When an O atom (neighbours Zn at 2.04 Å (which has 4 O), Zn at 2.09 Å (4 O), In at 2.11 Å (5 O), In at 2.15 Å (6 O)) in amorphous InZnO_x (In/Zn = 1/2) (undefected host, quenched structure no. 3) is calculated with r2SCAN (remark: not checked against measurements; a learned potential made the glass), the O 1s binding energy shift in the initial-state approximation, relative to the O mean in the pristine film is 0.13 eV.
We ran r2SCAN on an O atom (bonded to 3 In and 1 Ga; 2.27 Å from the defect) at an O vacancy holding one H (charge -1; as H on metal; the missing O was bonded to 3 In and 1 Ga; nearest metals Ga at 1.8 Å, In at 2.2 Å, In at 2.4 Å, In at 2.7 Å and Ga at 2.8 Å) in amorphous InGaO_x (In/Ga = 1/2) (remark: not checked against measurements; a learned potential made the glass; metals trap two of the electrons, and in HSE06 such forms are almost never as stable as charge +1; includes a lasting rearrangement of the glass; without the cell's charged background, about 0.2 eV higher per unit of positive charge; with the core hole its sign may differ) and found that its O 1s binding energy shift in the initial-state approximation, relative to the O mean in the pristine film is 0.29 eV and its initial-state oxygen 1s core-electron binding energy minus that of the same atom without the defect is 0.17 eV.
We ran r2SCAN on an O atom (neighbours Ga at 1.85 Å (which has 4 O), Ga at 1.87 Å (4 O), Zn at 2.07 Å (5 O); 2.59 Å from the defect) at interstitial H (charge -1; as H on metal; nearest metals Zn at 1.7 Å, Zn at 1.7 Å, Ga at 2.6 Å, Ga at 3.0 Å and Zn at 3.4 Å) in amorphous GaZnO_x (Ga/Zn = 1/1) (remark: not checked against measurements; a learned potential made the glass; the structure isn't a minimum in HSE06; usually not the lowest form at this charge; without the cell's charged background, about 0.2 eV higher per unit of positive charge; with the core hole its sign may differ) and found that its O 1s binding energy shift in the initial-state approximation, relative to the O mean in the pristine film is 0.07 eV and its initial-state oxygen 1s core-electron binding energy minus that of the same atom without the defect is -0.39 eV.
We ran r2SCAN on an O atom (bonded to 1 Ga and 3 Zn; to 2 Ga and 3 Zn without the defect; 2.38 Å from the defect) at an O vacancy holding one H (charge -1; as H on metal; the missing O was bonded to 2 Ga and 2 Zn; nearest metals Ga at 1.6 Å, Ga at 2.1 Å, Zn at 2.4 Å, Zn at 3.3 Å and Zn at 3.4 Å) in amorphous GaZnO_x (Ga/Zn = 2/1) (remark: not checked against measurements; a learned potential made the glass; metals trap two of the electrons; includes a lasting rearrangement of the glass; without the cell's charged background, about 0.2 eV higher per unit of positive charge; with the core hole its sign may differ) and found that its O 1s binding energy shift in the initial-state approximation, relative to the O mean in the pristine film is 0.28 eV and its initial-state oxygen 1s core-electron binding energy minus that of the same atom without the defect is 0.13 eV.
We ran r2SCAN on an O atom (bonded to 2 In and 2 Zn; 3.03 Å from the defect) at interstitial H (charge -1; as a hydroxyl; nearest metals Zn at 2.4 Å, Ga at 2.6 Å, Zn at 2.6 Å, Ga at 2.7 Å and Zn at 2.8 Å) in amorphous In-Ga-Zn oxide (In:Ga:Zn = 1:1:4) (remark: not checked against measurements; a learned potential made the glass; the structure isn't a minimum in HSE06; it may ionize in a larger cell; metals trap two of the electrons, and in HSE06 such forms are almost never as stable as charge +1; includes a lasting rearrangement of the glass; without the cell's charged background, about 0.2 eV higher per unit of positive charge; with the core hole its sign may differ) and found that its O 1s binding energy shift in the initial-state approximation, relative to the O mean in the pristine film is -0.02 eV and its initial-state oxygen 1s core-electron binding energy minus that of the same atom without the defect is -0.13 eV.
We ran r2SCAN on an O atom (bonded to 3 In; 3.74 Å from the defect) at an O vacancy (charge +2; the missing O was bonded to 1 In and 2 Zn; nearest metals Zn at 2.0 Å, Zn at 2.1 Å, In at 2.3 Å, Zn at 3.2 Å and In at 3.6 Å) in amorphous In-Zn oxide (In:Zn = 5:1) (remark: not checked against measurements; a learned potential made the glass; without the cell's charged background, about 0.2 eV higher per unit of positive charge; with the core hole its sign may differ) and found that its O 1s binding energy shift in the initial-state approximation, relative to the O mean in the pristine film is -0.15 eV and its initial-state oxygen 1s core-electron binding energy minus that of the same atom without the defect is 0.30 eV.
When an O vacancy holding two H (charge 0) in amorphous GaZnO_x (Ga/Zn = 5/1) is calculated with r2SCAN (remark: not checked against measurements; a learned potential made the glass; with the core hole its sign may differ; some sites include a lasting rearrangement of the glass), the initial-state O 1s binding energy shift (averaged over O atoms within 4 Å of the defect, relative to the same atoms in the defect-free structure, mean of 8 sites) is -0.03 eV, the defect-induced change in the average initial-state 1s binding energy of the same oxygen atoms within 4 Å of the defect (minimum across 8 sites) is -0.10 eV, the initial-state O 1s binding energy shift (averaged over O atoms within 4 Å of the defect, relative to the same atoms in the defect-free structure, maximum of 8 sites) is 0.04 eV and the scatter (1σ) of the initial-state O 1s binding-energy shift among 8 sites, each averaged over the O within 4 Å of the defect, relative to the same atoms without it is 0.05 eV.
When an O atom (bonded to 2 In and 1 Ga; 3.68 Å from the defect) at interstitial H (charge +1; as a hydroxyl; nearest metals In at 2.7 Å, In at 2.8 Å, Zn at 2.9 Å, Zn at 2.9 Å and Ga at 3.1 Å) in a-InGaZnO (In:Ga:Zn = 1:1:2) is calculated with r2SCAN (remark: not checked against measurements; a learned potential made the glass; without the cell's charged background, about 0.2 eV higher per unit of positive charge; with the core hole its sign may differ), the O 1s binding energy shift in the initial-state approximation, relative to the O mean in the pristine film is -0.09 eV and the initial-state oxygen 1s core-electron binding energy minus that of the same atom without the defect is 0.07 eV.
We ran r2SCAN on an O atom (bonded to 2 Ga and 1 Zn; 3.51 Å from the defect) at an O vacancy (charge +2; the missing O was bonded to 2 Ga and 1 Zn; nearest metals Ga at 2.0 Å, Zn at 2.1 Å, Zn at 2.7 Å, Ga at 3.2 Å and Ga at 3.2 Å) in a-InGaZnO (In:Ga:Zn = 2:3:1) (remark: not checked against measurements; a learned potential made the glass; includes a lasting rearrangement of the glass; without the cell's charged background, about 0.2 eV higher per unit of positive charge; with the core hole its sign may differ) and found that its O 1s binding energy shift in the initial-state approximation, relative to the O mean in the pristine film is 0.60 eV and its initial-state oxygen 1s core-electron binding energy minus that of the same atom without the defect is 0.78 eV.
We ran r2SCAN on an O atom (bonded to 2 In and 2 Zn; 2.84 Å from the defect) at an O vacancy holding one H (charge -1; as H on metal; the missing O was bonded to 1 In and 2 Zn; nearest metals Zn at 1.7 Å, Zn at 1.9 Å, In at 2.1 Å, Zn at 3.3 Å and Zn at 3.5 Å) in amorphous In-Zn oxide (In:Zn = 1:1) (remark: not checked against measurements; a learned potential made the glass; it may ionize in a larger cell; metals trap two of the electrons, and in HSE06 such forms are almost never as stable as charge +1; without the cell's charged background, about 0.2 eV higher per unit of positive charge; with the core hole its sign may differ) and found that its O 1s binding energy shift in the initial-state approximation, relative to the O mean in the pristine film is 0.40 eV and its initial-state oxygen 1s core-electron binding energy minus that of the same atom without the defect is 0.01 eV.
We ran r2SCAN on an O atom (bonded to 2 Ga and 2 Zn; 3.93 Å from the defect) at interstitial H (charge -1; as H on metal; nearest metals Zn at 1.7 Å, Zn at 1.7 Å, Zn at 2.6 Å, Ga at 2.7 Å and Zn at 2.7 Å) in amorphous GaZnO_x (Ga/Zn = 1/2) (remark: not checked against measurements; a learned potential made the glass; usually not the lowest form at this charge; without the cell's charged background, about 0.2 eV higher per unit of positive charge; with the core hole its sign may differ) and found that its O 1s binding energy shift in the initial-state approximation, relative to the O mean in the pristine film is -0.08 eV and its initial-state oxygen 1s core-electron binding energy minus that of the same atom without the defect is 0.01 eV.
We ran r2SCAN on an O atom (bonded to 2 In and 1 Ga; 2.54 Å from the defect) at an O vacancy with one H 3.2 Å away (charge -1; as H on metal; the missing O was bonded to 1 In and 2 Ga; the metals nearest to the vacant site are In at 1.7 Å, Ga at 1.7 Å, Ga at 2.2 Å, Ga at 2.6 Å and Ga at 3.5 Å) in amorphous In-Ga oxide (In:Ga = 1:1) (remark: not checked against measurements; a learned potential made the glass; metals trap two of the electrons, and in HSE06 such forms are almost never as stable as charge +1; includes a lasting rearrangement of the glass; without the cell's charged background, about 0.2 eV higher per unit of positive charge; with the core hole its sign may differ) and found that its O 1s binding energy shift in the initial-state approximation, relative to the O mean in the pristine film is 0.03 eV and its initial-state oxygen 1s core-electron binding energy minus that of the same atom without the defect is 0.05 eV.
When an O atom (bonded to 1 Ga and 3 Zn; 2.45 Å from the defect) at an O vacancy (charge +2; the missing O was bonded to 1 Ga and 2 Zn; nearest metals Ga at 2.4 Å, Zn at 2.7 Å, Zn at 2.7 Å, Zn at 2.7 Å and Zn at 2.8 Å) in amorphous GaZnO_x (Ga/Zn = 1/5) is calculated with r2SCAN (remark: not checked against measurements; a learned potential made the glass; without the cell's charged background, about 0.2 eV higher per unit of positive charge; with the core hole its sign may differ), the O 1s binding energy shift in the initial-state approximation, relative to the O mean in the pristine film is 0.82 eV and the initial-state oxygen 1s core-electron binding energy minus that of the same atom without the defect is 0.70 eV.
We ran r2SCAN on an O atom (bonded to 3 Ga; 2.48 Å from the defect) at an O vacancy holding one H (charge -1; as H on metal; the missing O was bonded to 1 In, 2 Ga and 1 Zn; nearest metals Ga at 1.5 Å, Zn at 1.7 Å, In at 2.4 Å, Ga at 2.5 Å and Ga at 2.9 Å) in amorphous InGaZnO4 (remark: not checked against measurements; a learned potential made the glass; it may ionize in a larger cell; metals trap two of the electrons, and in HSE06 such forms are almost never as stable as charge +1; without the cell's charged background, about 0.2 eV higher per unit of positive charge; with the core hole its sign may differ) and found that its O 1s binding energy shift in the initial-state approximation, relative to the O mean in the pristine film is -0.13 eV and its initial-state oxygen 1s core-electron binding energy minus that of the same atom without the defect is -0.06 eV.
When an O atom (bonded to 1 In and 2 Ga; 3.82 Å from the defect) at interstitial H (charge +1; as a hydroxyl; nearest metals Ga at 2.3 Å, Ga at 2.5 Å, Ga at 2.6 Å, Ga at 3.0 Å and Ga at 3.2 Å) in amorphous InGaO_x (In/Ga = 1/5) is calculated with r2SCAN (remark: not checked against measurements; a learned potential made the glass; without the cell's charged background, about 0.2 eV higher per unit of positive charge; with the core hole its sign may differ), the O 1s binding energy shift in the initial-state approximation, relative to the O mean in the pristine film is -0.35 eV and the initial-state oxygen 1s core-electron binding energy minus that of the same atom without the defect is 0.11 eV.
We ran r2SCAN on an O atom (bonded to 1 In and 2 Ga; 2.23 Å from the defect) at interstitial H (charge -1; as a hydroxyl; nearest metals Ga at 2.4 Å, Ga at 2.5 Å, In at 3.1 Å, Ga at 3.3 Å and Ga at 3.3 Å) in amorphous In-Ga-Zn oxide (In:Ga:Zn = 1:2:1) (remark: not checked against measurements; a learned potential made the glass; metals trap two of the electrons, and in HSE06 such forms are almost never as stable as charge +1; includes a lasting rearrangement of the glass; without the cell's charged background, about 0.2 eV higher per unit of positive charge; with the core hole its sign may differ) and found that its O 1s binding energy shift in the initial-state approximation, relative to the O mean in the pristine film is 0.34 eV and its initial-state oxygen 1s core-electron binding energy minus that of the same atom without the defect is 0.13 eV.
When an O atom (bonded to 4 In; 2.27 Å from the defect) at an O vacancy (charge +2; the missing O was bonded to 3 In; nearest metals In at 2.1 Å, In at 2.3 Å, In at 2.4 Å, In at 3.0 Å and In at 3.2 Å) in a-InGaZnO (In:Ga:Zn = 5:1:6) is calculated with r2SCAN (remark: not checked against measurements; a learned potential made the glass; without the cell's charged background, about 0.2 eV higher per unit of positive charge; with the core hole its sign may differ), the O 1s binding energy shift in the initial-state approximation, relative to the O mean in the pristine film is 0.56 eV and the initial-state oxygen 1s core-electron binding energy minus that of the same atom without the defect is 0.69 eV.
We ran r2SCAN on an O atom (bonded to 2 In and 1 Zn; 3.84 Å from the defect) at an O vacancy holding one H (charge -1; as H on metal; the missing O was bonded to 2 Ga and 1 Zn; nearest metals Zn at 1.6 Å, Ga at 1.7 Å, Ga at 1.9 Å, Ga at 3.2 Å and Ga at 3.2 Å) in a-InGaZnO (In:Ga:Zn = 1:4:1) (remark: not checked against measurements; a learned potential made the glass; metals trap two of the electrons, and in HSE06 such forms are almost never as stable as charge +1; without the cell's charged background, about 0.2 eV higher per unit of positive charge; with the core hole its sign may differ) and found that its O 1s binding energy shift in the initial-state approximation, relative to the O mean in the pristine film is -0.36 eV and its initial-state oxygen 1s core-electron binding energy minus that of the same atom without the defect is 0.04 eV.
We ran r2SCAN on an O atom (bonded to 1 In and 2 Zn; 1.84 Å from the defect) at interstitial H (charge +1; as a hydroxyl; nearest metals Zn at 2.4 Å, Zn at 2.6 Å, Zn at 2.6 Å, Zn at 2.8 Å and Zn at 2.9 Å) in amorphous In-Zn oxide (In:Zn = 1:5) (remark: not checked against measurements; a learned potential made the glass; includes a lasting rearrangement of the glass; without the cell's charged background, about 0.2 eV higher per unit of positive charge; with the core hole its sign may differ) and found that its O 1s binding energy shift in the initial-state approximation, relative to the O mean in the pristine film is -0.28 eV and its initial-state oxygen 1s core-electron binding energy minus that of the same atom without the defect is 0.00 eV.
We ran r2SCAN on an O atom (bonded to 1 In, 1 Ga and 1 Zn; 3.24 Å from the defect) at an O vacancy with one H 3.9 Å away (charge -1; as H on metal; the missing O was bonded to 2 In and 1 Zn; the metals nearest to the vacant site are Ga at 1.1 Å, Zn at 1.8 Å, Zn at 2.0 Å, In at 3.3 Å and Zn at 3.4 Å) in a-InGaZnO (In:Ga:Zn = 3:1:1) (remark: not checked against measurements; a learned potential made the glass; it may ionize in a larger cell; metals trap two of the electrons, and in HSE06 such forms are almost never as stable as charge +1; without the cell's charged background, about 0.2 eV higher per unit of positive charge; with the core hole its sign may differ) and found that its O 1s binding energy shift in the initial-state approximation, relative to the O mean in the pristine film is -0.09 eV and its initial-state oxygen 1s core-electron binding energy minus that of the same atom without the defect is 0.01 eV.
When an O atom (bonded to 1 In, 1 Ga and 1 Zn; 1.46 Å from the defect) at interstitial H (charge +1; as a hydroxyl; nearest metals Ga at 2.3 Å, Zn at 2.5 Å, Ga at 2.7 Å, In at 2.7 Å and Ga at 3.0 Å) in amorphous In-Ga-Zn oxide (In:Ga:Zn = 3:2:1) is calculated with r2SCAN (remark: not checked against measurements; a learned potential made the glass; without the cell's charged background, about 0.2 eV higher per unit of positive charge; with the core hole its sign may differ), the O 1s binding energy shift in the initial-state approximation, relative to the O mean in the pristine film is 0.28 eV and the initial-state oxygen 1s core-electron binding energy minus that of the same atom without the defect is 0.51 eV.
We ran r2SCAN on an O atom (bonded to 3 In and 1 Ga; 3.98 Å from the defect) at an O vacancy (charge +2; the missing O was bonded to 1 In, 1 Ga and 1 Zn; nearest metals Ga at 1.9 Å, Zn at 2.0 Å, In at 2.6 Å, Ga at 3.3 Å and Ga at 3.3 Å) in a-InGaZnO (In:Ga:Zn = 2:1:2) (remark: not checked against measurements; a learned potential made the glass; includes a lasting rearrangement of the glass; without the cell's charged background, about 0.2 eV higher per unit of positive charge; with the core hole its sign may differ) and found that its O 1s binding energy shift in the initial-state approximation, relative to the O mean in the pristine film is 1.02 eV and its initial-state oxygen 1s core-electron binding energy minus that of the same atom without the defect is 0.15 eV.
We ran r2SCAN on an O atom (bonded to 4 In; 2.89 Å from the defect) at an O vacancy (charge 0; the missing O was bonded to 2 In and 1 Ga; nearest metals Ga at 1.5 Å, In at 1.6 Å, In at 2.3 Å, In at 3.2 Å and In at 3.5 Å) in amorphous In-Ga-Zn oxide (In:Ga:Zn = 10:1:1) (remark: not checked against measurements; a learned potential made the glass; with the core hole its sign may differ) and found that its O 1s binding energy shift in the initial-state approximation, relative to the O mean in the pristine film is 0.54 eV and its initial-state oxygen 1s core-electron binding energy minus that of the same atom without the defect is 0.27 eV.
When an O atom (neighbours Ga at 1.87 Å (which has 4 O), Ga at 1.92 Å (4 O), In at 2.33 Å (6 O), In at 2.34 Å (5 O); 2.58 Å from the defect) at an O vacancy (charge +2; the missing O was bonded to 2 In and 2 Ga; nearest metals Ga at 2.2 Å, Ga at 2.3 Å, In at 2.3 Å, In at 2.4 Å and Ga at 3.6 Å) in amorphous In-Ga oxide (In:Ga = 3:1) is calculated with r2SCAN (remark: not checked against measurements; a learned potential made the glass; without the cell's charged background, about 0.2 eV higher per unit of positive charge; with the core hole its sign may differ), the O 1s binding energy shift in the initial-state approximation, relative to the O mean in the pristine film is 0.82 eV and the initial-state oxygen 1s core-electron binding energy minus that of the same atom without the defect is 0.76 eV.
We ran r2SCAN on an O atom (bonded to 1 In, 1 Ga and 2 Zn; 2.49 Å from the defect) at an O vacancy (charge 0; the missing O was bonded to 1 In, 1 Ga and 1 Zn; nearest metals Ga at 1.4 Å, Zn at 1.6 Å, In at 2.1 Å, Zn at 3.3 Å and Zn at 3.4 Å) in amorphous In-Ga-Zn oxide (In:Ga:Zn = 5:1:3) (remark: not checked against measurements; a learned potential made the glass; with the core hole its sign may differ) and found that its O 1s binding energy shift in the initial-state approximation, relative to the O mean in the pristine film is 0.00 eV and its initial-state oxygen 1s core-electron binding energy minus that of the same atom without the defect is 0.20 eV.
When an O atom (bonded to 2 In and 2 Zn; 3.46 Å from the defect) at an O vacancy (charge 0; the missing O was bonded to 2 In, 1 Ga and 1 Zn; nearest metals In at 1.7 Å, Zn at 1.9 Å, Ga at 2.1 Å, In at 2.7 Å and Zn at 3.7 Å) in a-InGaZnO (In:Ga:Zn = 2:1:3) is calculated with r2SCAN (remark: not checked against measurements; a learned potential made the glass; with the core hole its sign may differ), the O 1s binding energy shift in the initial-state approximation, relative to the O mean in the pristine film is 0.11 eV and the initial-state oxygen 1s core-electron binding energy minus that of the same atom without the defect is -0.21 eV.
We ran r2SCAN on an O atom (neighbours Ga at 1.88 Å (which has 4 O), In at 2.08 Å (5 O), Zn at 2.16 Å (4 O), In at 2.28 Å (6 O); 2.06 Å from the defect) at an O vacancy (charge +2; the missing O was bonded to 1 In, 1 Ga and 1 Zn; nearest metals Zn at 1.8 Å, Ga at 2.0 Å, In at 2.6 Å, In at 3.3 Å and In at 3.4 Å) in a-InGaZnO (In:Ga:Zn = 3:1:2) (remark: not checked against measurements; a learned potential made the glass; the structure isn't a minimum in HSE06; without the cell's charged background, about 0.2 eV higher per unit of positive charge; with the core hole its sign may differ) and found that its O 1s binding energy shift in the initial-state approximation, relative to the O mean in the pristine film is 0.49 eV and its initial-state oxygen 1s core-electron binding energy minus that of the same atom without the defect is 0.67 eV.
We ran r2SCAN on an O atom (bonded to 1 In and 3 Zn; 3.13 Å from the defect) at interstitial H (charge -1; as H on metal; nearest metals Zn at 1.8 Å, In at 1.9 Å, Zn at 2.3 Å, Zn at 2.9 Å and In at 3.5 Å) in amorphous InZnO_x (In/Zn = 2/1) (remark: not checked against measurements; a learned potential made the glass; usually not the lowest form at this charge; without the cell's charged background, about 0.2 eV higher per unit of positive charge; with the core hole its sign may differ) and found that its O 1s binding energy shift in the initial-state approximation, relative to the O mean in the pristine film is 0.11 eV and its initial-state oxygen 1s core-electron binding energy minus that of the same atom without the defect is -0.01 eV.
We ran r2SCAN on an O atom (bonded to 1 Ga and 2 Zn; 2.62 Å from the defect) at an O vacancy with one H 4.2 Å away (charge -1; as H on metal; the missing O was bonded to 1 Ga and 3 Zn; the metals nearest to the vacant site are Zn at 1.4 Å, Zn at 1.4 Å, Zn at 1.6 Å, Zn at 3.4 Å and Zn at 3.4 Å) in a-InGaZnO (In:Ga:Zn = 1:3:6) (remark: not checked against measurements; a learned potential made the glass; metals trap two of the electrons, and in HSE06 such forms are almost never as stable as charge +1; without the cell's charged background, about 0.2 eV higher per unit of positive charge; with the core hole its sign may differ) and found that its O 1s binding energy shift in the initial-state approximation, relative to the O mean in the pristine film is -0.25 eV and its initial-state oxygen 1s core-electron binding energy minus that of the same atom without the defect is -0.17 eV.
When an O atom (bonded to 4 Zn; 3.18 Å from the defect) at an O vacancy holding two H (charge +2; as one H on metal and a hydroxyl; the missing O was bonded to 4 Zn; nearest metals Zn at 1.9 Å, Zn at 1.9 Å, Zn at 2.1 Å, Zn at 3.2 Å and Zn at 3.4 Å) in amorphous InZnO_x (In/Zn = 1/3) is calculated with r2SCAN (remark: not checked against measurements; a learned potential made the glass; without the cell's charged background, about 0.2 eV higher per unit of positive charge; with the core hole its sign may differ), the O 1s binding energy shift in the initial-state approximation, relative to the O mean in the pristine film is 0.44 eV and the initial-state oxygen 1s core-electron binding energy minus that of the same atom without the defect is 0.15 eV.